At the DFT (PBEsol) level, antimony atoms randomly occupying silicon lattice sites in cobalt disilicide (#225) (2.9 defects per 100 lattice sites, i.e. 4% of the Si sublattice) shows a typical Sb–Sb nearest-neighbor distance of 4.21 Å, a typical separation of Sb from its nearest Co neighbour of 2.40 Å, a typical separation of Sb from its nearest Si neighbour of 2.74 Å, a typical Co–Co nearest-neighbor distance of 3.71 Å, a typical separation of Co from its nearest Si neighbour of 2.27 Å and a typical Si–Si nearest-neighbor distance of 2.63 Å.